First-principles data

We ran r²SCAN molecular dynamics on the recoil ejection of Si(OH)2 from the surface of Si0.5Ge0.5(100)-(2×1), with one H on each dimer atom, then modified (added O: 13.1 per nm²) (kick along the outward normal to the group Si(OH)2 as a whole, which has 2 Si-O bonds to the surface and whose Si lies 1.80 Å below the highest atom, 1.22 nm² cell at 0 K, one trajectory after a recoil of 12.34 eV, the departing fragment being the kicked atoms with any ligands that hung on them, less any that have broken away) and found that its kinetic energy of the departing fragment along the normal (at 8.46 fs) is 10.08 eV, its kinetic energy of the departing fragment along the normal (at 19.42 fs) is 5.52 eV, its kinetic energy of the departing fragment along the normal (at 34.04 fs) is 2.23 eV, its kinetic energy of the departing fragment along the normal (at 57.27 fs) is 0.63 eV and its kinetic energy of the departing fragment along the normal (at 102.44 fs) is 0.30 eV.
We ran r²SCAN molecular dynamics on the recoil ejection of In from the surface of reconstructed amorphous InGaZnO₄ with OH (kick along the outward normal to the In atom, which has 6 In-O bonds to the surface and lies 2.19 Å below the highest atom, 1.16 nm² cell at 0 K, one trajectory after a recoil of 10.3 eV, the departing fragment being the kicked atoms with any ligands that hung on them, less any that have broken away) (remark: may be off, as the trajectory didn't conserve energy well; a learned potential made the glass) and found that its kinetic energy of the departing fragment along the normal (at 181.18 fs) is 0.45 eV, its kinetic energy of the departing fragment along the normal (at 238.18 fs) is 0.82 eV and its kinetic energy of the departing fragment along the normal (at 289.18 fs) is 0.53 eV.